a-InGaZnO<sub>4</sub>, O atom (bonded to 1 In and 2 Ga at 1.83 to 2.26 Å), non-defective cell, melt-quench realization 1; LAK on r²SCAN geometries (remark: such values missed their lab check; a learned potential made the glass); ¹⁷O NMR quadrupolar coupling parameter C_Q: 4.84 MHz